Crystal, Case, Method, Remark, Result
bare Pt(111) surface, "one impact of a neutral 6.8 eV Xe atom, incident at 45° from the normal, on a line that passes 1.17 Å from Pt at the top and 1.94 Å from Pt at the top, slab at 0 K, depths below the host's highest atom, negative above it", r2SCAN molecular dynamics, "one trajectory, not a mean", kinetic energy (KE) of the bombarding particle after 1.3 fs 6.87 eV; kinetic energy (KE) of the bombarding particle after 24 fs 6.90 eV; kinetic energy (KE) of the bombarding particle after 44.4 fs 6.89 eV; kinetic energy (KE) of the bombarding particle after 64.9 fs 6.72 eV; kinetic energy (KE) of the bombarding particle after 85.9 fs 6.15 eV; kinetic energy (KE) of the bombarding particle after 108.7 fs 4.11 eV
the gas-phase ion-pair formation e⁻ + AlMe(nPr) → Al(nPr)⁺ + CH3⁻ + e⁻, -, r2SCAN-D4//ωB97X-D3(BJ), not checked against measurements, thermodynamic threshold energy at 0 K 9.27 eV
"(Al, P) co-doped monoclinic Hf₀.₅Zr₀.₅O₂ (P21/c) with 9.38% Al and 9.38% P on the cation sites", "stress-free, one quasi-random Hf13Zr13Al3P3O64 cell", r2SCAN+rVV10, not checked against measurements, polycrystalline bulk modulus in the Hill approximation 181 GPa; Hill-averaged shear modulus 76 GPa
nitrogen substituting for oxygen near the interface of amorphous HfO₂ on amorphous InGaZn₄O₇, 6.7 Å into the amorphous InGaZn4O7 from interface 1, DFT-HSE06, one site in one model; a metastable level; the glass itself may hold the carrier; includes a wider rearrangement of the stack; this method missed its lab check, "ε(+1/0) − E_VBM, a-InGaZn₄O₇ 1.84 eV"
adlayer of atomic N on Mo/N-terminated β-Mo2N(001), 1.08 nm² cell, r2SCAN+rVV10//rev-vdW-DF2, not checked against measurements, "mean reaction energy per adsorbate for forming the adlayer from N₂(g), at 0.9 nm⁻² -1.31 eV; mean reaction energy per adsorbate for forming the adlayer from N₂(g), at 5.6 nm⁻² -1.52 eV; mean reaction energy per adsorbate for forming the adlayer from N₂(g), at 11.1 nm⁻² -0.99 eV; mean reaction energy per adsorbate for forming the adlayer from N₂(g), at 12.0 nm⁻² -0.87 eV; mean reaction energy per adsorbate for forming the adlayer from N₂(g), at 13.0 nm⁻² -0.77 eV; mean reaction energy per adsorbate for forming the adlayer from N₂(g), at 14.8 nm⁻² -0.58 eV"
*SiHCl → *SiH + *Cl on NiSi₂(111) (Si-terminated), -, rev-vdW-DF2, -, breaking Si-Cl bond distance at the TS 2.50 angstrom; TS imaginary mode frequency with a frozen slab (absolute value) 145 cm⁻¹; net Bader charge of the adsorbate at the transition state -0.34 e; zero-point vibrational energy correction to the forward reaction barrier -0.03 eV
O monomer on bare GaN(101̄0), -, r2SCAN+rVV10, this method missed its lab check on barriers; the search for paths was incomplete; the program warned about an electronic state, "E_d (hopping, easiest direction) 1.082 eV"
dissociative ionization of gaseous GeHFCl into GeHCl + F⁺ + 2 e⁻ by electron impact, -, ωB97M-V//ωB97X-D3(BJ), not checked against measurements, thermodynamic threshold energy at 0 K 21.19 eV
β-Si3N4(0001) with 6.0 NH2 and 6.0 NH per nm², "Cl atom (in BCl2; bonded to B; one of 2 alike) of the adsorbed product of the step N-H* + BCl3 → N-BCl2* + HCl, coverage 0.67 per nm²", HSE06 ΔSCF on r2SCAN+rVV10 geometries, not checked against measurements; the product may have lower forms, Cl 2p3/2 core-electron binding energy shift (ΔCEBE) relative to Cl bound to B in an isolated BCl₃ molecule -2.71 eV
hydroxylated α-Al₂O₃(0001) (15.3 bridging OH/nm²), "surface O atom (bonded to 2 Al, and to Si of the adsorbate; 0.1 Å above the adsorbate-free surface's top heavy atom; one of 2 alike) beside the adsorbed product of the step O-H* + O-SiMe2(NMe2)* → (O)2SiMe2* + HNMe2 (earlier: SiMe2(NMe2)2 binds at O-H and loses NMe2 as HNMe2), coverage 0.73 per nm²", r2SCAN+rVV10, the product may have lower forms, min. O-Al bond distance 1.81 angstrom; length of the longest oxygen–aluminum bond 2.03 angstrom; substrate–adsorbate bond distance d(O–Si) 1.64 angstrom
"reaction Si(SiH₃)F₂-SiH₃ + F⁻ (Si-Si cleavage, aqueous, Si cluster model)", "3 further explicit waters, etchant at 1 mol/L, associative path", LC-ωPBE-D3(BJ)/SMD//B3LYP-D4, this method missed its lab check, maximum Gibbs energy rise from the reactants or any minimum to a later transition state at 25 °C 74.2 kJ mol⁻¹; common logarithm of the transition-state theory (TST) rate per bond per second in 1 molar etchant at 25 °C -0.2
"2L WSe₂ (R-type, AbA BcB → AbA CaC sliding)", "under a vertical pressure of 2 GPa, sites lettered from the bottom, anions in capitals", rev-vdW-DF2, not checked against measurements; sensitive to the choice of valence shells, shear-type domain boundary energy (Frenkel-Kontorova) 1.268 eV/nm; tensile domain wall energy (Frenkel-Kontorova model) 1.982 eV/nm; tensile soliton width (Frenkel-Kontorova model) 4.75 nm
amorphous SiO₂ bearing 4.1 OH groups per square nanometer, "O atom (in a molecule with no bond to the surface; bonded to C; accepting an H bond from O) of intact adsorbed CF3COOH, coverage 0.69 per nm²", r2SCAN+rVV10, "one small patch, and a learned potential made the glass; the surface is metastable, as it has a lower form", internuclear distance of the oxygen-carbon bond 1.21 angstrom; H···A contact length of the accepted hydrogen bond (D = O) 1.74 angstrom; perpendicular height above the outermost heavy atom of the adsorbate-free substrate -0.5 angstrom
"hydroxylated MgO(111), with 13.1 bridging OH per nm²", "band of the bend of OH bonded to three Mg (6 modes per cell) at the reacting site after the step O-H* + MoO2Cl2 → O-MoO2Cl* + HCl, 0.9 nm² cell", DFT-PBEsol, "such values missed their lab check in r2SCAN+rVV10; the product may have lower forms; less sure, as it couples to atoms that were held", intensity-weighted ⟨ν̃_harm⟩ 698 cm⁻¹
"zinc-blende-type AlN alloyed with Ca and Hf at cation fractions of 25% and 25%, respectively", "stress-free, one quasi-random Al24Ca12Hf12N48 cell", DFT (LDA), not checked against measurements, cell length a 4.674 angstrom
the gas-phase dissociative ionization e⁻ + CF2 → CF + F⁺ + 2 e⁻, -, r2SCAN-D4//ωB97X-D3(BJ), -, thermodynamic threshold energy at 0 K 22.81 eV